formula & symmetry & system & functional & remark & electron effective mass [mₑ] \\
\hline
Mg8SeTe7 & Fmm2 & -0.75% biaxial strain parallel to (100) & r2SCAN+D3(BJ) & - & 0.23 \\
silver bismuth ditelluride (AgBiTe2) & I-42d & - & PBEsol+D3 & doubtful & 0.56 \\
Sn2PbZnO6 & R3 & - & r²SCAN & - & 0.42 \\
C2H5O3Re & P21/c & at a pressure of 3 GPa & rVV10 & - & 3.27 \\
Mg5SSeTe3 & R3m & ε_[1-100] = +2.4%, uniaxial & GGA-PBEsol & - & 0.20 \\
CsScSe2O8 & P-3m1 & - & r²SCAN & - & 0.67 \\
La2Si2O7 & P21 & - & AM05 & - & 1.36 \\
Mg8SSe7 & P3m1 & - & AM05 & - & 0.20 \\
La2GeCl2 & R-3m & +1.6% biaxial strain parallel to (0001) & r2SCAN+D3(BJ) & - & 0.46 \\
In4Ga2Se5S & P3m1 & at 6 GPa & GLLB-SC & - & 0.12 \\
zirconium(IV) molybdate (ZrMo2O8) & C2/m & ε_[001] = +0.8%, uniaxial & r2SCAN+D3(BJ) & - & 1.01 \\
CdAgPS4 & I-4 & - & GGA-PBEsol & - & 0.28 \\